Simulation summary

Task: estimate the r2SCAN+D3(BJ)-ATM result for SrCaMgAs2 (Cmc21).
Answer: direction-averaged optical dielectric constant 7.687 and mean long-wavelength refractive index 2.772

Q: What does DFT-PBEsol give for Al2STe2 (Imm2)?
A: The direction-averaged optical dielectric constant is 7.053 and the mean long-wavelength refractive index is 2.656.

Q: What does r2SCAN+D3(BJ) give for ordered KAl0.5Ga0.5S2 (C2)?
A: The direction-averaged optical dielectric constant is 3.437 and the mean long-wavelength refractive index is 1.854.

Task: estimate the HLE16 result for Al5As3Se3 (Pmm2).
Answer: direction-averaged optical dielectric constant 6.100 and mean long-wavelength refractive index 2.470

Task: estimate the DFT-r2SCAN result for ordered In0.5Al0.5P0.75As0.25 (R3m) (+2% uniaxial strain along [0001], other dimensions held) (remark: doubtful).
Answer: direction-averaged optical dielectric constant 8.855 and mean long-wavelength refractive index 2.976

Q: What does DFT-PBEsol give for ordered Mg0.5Hg0.25Zn0.25Te0.25S0.75 (Cm) (remark: doubtful)?
A: The direction-averaged optical dielectric constant is 6.485 and the mean long-wavelength refractive index is 2.547.

Q: What does r2SCAN+D4 give for RbNa2CuS2 (I4/mmm)?
A: The direction-averaged optical dielectric constant is 3.377, the mean long-wavelength refractive index is 1.838 and the double refraction (ne − no) is 0.180.

Q: What does DFT-PBEsol give for B2NP (Pmc21) (remark: doubtful)?
A: The direction-averaged optical dielectric constant is 9.630, the isotropic average of the lattice thermal conductivity tensor at 300 K is 149.0 W/(m·K), the average lattice thermal conductivity of the isotopically pure crystal at 300 K is 159.5 W/(m·K) and the mean long-wavelength refractive index is 3.103.

Q: What does DFT-r2SCAN give for ordered Fr2Se0.5S2.5 (Cm)?
A: The direction-averaged optical dielectric constant is 3.748 and the mean long-wavelength refractive index is 1.936.

Task: estimate the DFT-PBEsol result for Cu2SiS3 (Cmc21) (+2.25% biaxial strain in the (010) plane) (remark: doubtful).
Answer: direction-averaged optical dielectric constant 9.353 and mean long-wavelength refractive index 3.058

Task: estimate the r2SCAN+D3(BJ) result for Fr3LuF6 (I4/m).
Answer: direction-averaged optical dielectric constant 2.303, mean long-wavelength refractive index 1.518 and double refraction (ne − no) 0.011

Q: What does DFT-r2SCAN give for PbCd3Se2S2 (C2)?
A: The direction-averaged optical dielectric constant is 6.321 and the mean long-wavelength refractive index is 2.514.